Simulation summary

Q: What does r2SCAN give for Ti6AuPd (space group Pm-3)?
A: The N(E) within ~0.2 eV of E_F is 1.123 states/eV per atom.

Task: estimate the LDA result for Ti2SnO6 (space group Ima2) (remark: doubtful: it includes the strain energy of another functional's geometry).
Answer: heat of formation -2.68 eV/atom